compound & space group & case & theory & result & experiment \\
\hline
BaTi$_2$HfO$_6$ & R32 & - & PBE & density 6.740 g/cm³; mean distance to the nearest neighbour 2.038 Å; lattice constant a 5.638 Å; lattice constant c 13.62 Å; mean distance from the Ba site to its 3 nearest neighbours 2.543 Å & - \\
ordered Al$_{0.5}$In$_{0.5}$N & R3m & ε$_{biax}$ = +1% in the (0001) plane & PBEsol & energy relative to the unstrained cell 2.625 meV/atom; mean in-plane stress, positive in tension 3.261 GPa & - \\
rutile titanium dioxide & - & +1% uniaxial deformation along [001] & PBEsol & lowest optical phonon at the zone centre (negative if imaginary) 30.80 cm⁻¹; mean electronic relative permittivity 8.028; long-wavelength refractive index (mean over directions) 2.833 & unstrained TiO2 (rutile, P42/mnm): electronic permittivity 7.37 (weighted mean over directions), refractive index 2.616 (at 589 nm, lower of two principal indices) \\
LiBaB$_3$S$_6$ & Cc & under biaxial strain of +3% in the (001) plane, other dimensions fixed & HSE06@PBE & computed band gap 3.98 eV & - \\
strontium titanate (SrTiO$_3$) & Amm2 & uniaxial strain ∥ [100]: +1.6%, transverse dimensions constant & PBEsol & energy relative to the unstrained cell 2.879 meV/atom; uniaxial stress, positive in tension 5.095 GPa & - \\
ordered Ba$_{0.5}$Sr$_{0.5}$ZnGe & P$\bar{6}$m2 & - & PBE & volume 26.8 Å³ per atom & - \\
VS & Cmcm & on the lattice of VSe & PBE+D3(BJ)-ATM & magnetic moment 0.00 μB per atom & - \\
Ge$_3$Sn$_2$C$_3$ & P3m1 & - & PBEsol & volume 15.9 Å³ per atom & - \\